Calculated properties

Calculations on SiWO5 (I4mm, tetragonal) with r²SCAN yield a calculated band gap of 2.10 eV. Calculations on MoSiC2 (P-4m2, tetragonal) (under biaxial strain of +3% in the (001) plane) with AM05 yield a calculated band gap of 0.00 eV. With LDA, we obtain for PtCuAl4 (P4/mmm, tetragonal) (pressurized to 4 GPa) a calculated band gap of 0.00 eV. Calculations on Sr2CeSnO6 (P4/mmm) (at 6 GPa) with PBEsol yield a calculated band gap of 2.42 eV.